Calculated properties

At the DFT (r2SCAN) level, Ba<sub>2</sub>Y<sub>2</sub>O<sub>5</sub> (space group C2/m) (under uniaxial strain of -1.5% in the [100] direction) shows a maximum distance from Ba to its first-shell neighbors of 2.958 Å and an average lateral strain of 0.448 %.

At the DFT (r2SCAN) level, Ba<sub>2</sub>BiNbO<sub>6</sub> (space group C2/m) (under uniaxial strain of +1.6% in the [001] direction) shows a maximum distance from Ba to its first-shell neighbors of 2.859 Å and an average lateral strain of -0.515 %.

At the DFT (r2SCAN) level, BaSi<sub>6</sub>N<sub>8</sub>O (space group Imm2) shows a maximum distance from Ba to its first-shell neighbors of 2.808 Å.

According to hybrid DFT (HSE06), Ba<sub>2</sub>Ag<sub>2</sub>S<sub>2</sub>Se (space group C2/m) (+3% isotropic strain within the (001) plane) has a maximum distance from Ba to its first-shell neighbors of 3.651 Å and a lattice strain perpendicular to the (001) planes of -1.335 %.

At the DFT (r2SCAN) level, BaIrF<sub>6</sub> (space group R-3m) (+1.5% isotropic strain within the (11-20) plane) (remark: doubtful) shows a maximum distance from Ba to its first-shell neighbors of 2.913 Å.

At the hybrid DFT (HSE06) level, Ba2LaRuO6 (space group P-1) (remark: not the ground state) shows a maximum distance from Ba to its first-shell neighbors of 3.341 Å.

At the DFT (PBEsol) level, BaSrCaFeO5 (space group Imm2) (at 8 GPa) shows a maximum distance from Ba to its first-shell neighbors of 2.836 Å and a volume change of -6.323 %.

At the DFT (r2SCAN) level, BaCu<sub>3</sub>O<sub>4</sub> (space group Cmmm) shows a maximum distance from Ba to its first-shell neighbors of 2.809 Å.

According to DFT (r2SCAN), BaVN<sub>3</sub> (space group Cmcm) (under an applied pressure of 8 GPa) has a maximum distance from Ba to its first-shell neighbors of 2.994 Å and a volume change of -6.992 %.

According to DFT (r2SCAN), Ba<sub>3</sub>Sn<sub>2</sub>O<sub>7</sub> (space group Cmmm) has a maximum distance from Ba to its first-shell neighbors of 2.935 Å.

According to DFT (r2SCAN), RbBa<sub>2</sub>TaO<sub>5</sub> (space group Immm) (-0.8% isotropic strain within the (010) plane) has a maximum distance from Ba to its first-shell neighbors of 2.742 Å and a lattice strain perpendicular to the (010) planes of 0.632 %.

At the DFT (r2SCAN) level, Ba4SSe3 (space group Cmmm) (+2.4% biaxial strain in the (100) plane) shows a maximum distance from Ba to its first-shell neighbors of 3.412 Å and a lattice strain perpendicular to the (100) planes of -1.646 %.